* α-cristobalite SiO2(101) surface with 4.9 single silanol groups per nm², gain peak (mostly the symmetric C-H stretch of CH3 bonded to N) in the infrared difference spectrum (after less before, reacting groups only, field normal to the surface, 20 cm-1 line width) of the step O-H* + HfCp(NMe2)3 → O-Hf(C5H5)(NMe2)2* + HNMe2, 1.6 nm² per periodic cell: r2SCAN+rVV10 (remark: not checked against measurements; the product may have lower forms) per-cell gain in infrared absorption intensity, given as that of one equally tall line 40 km/mol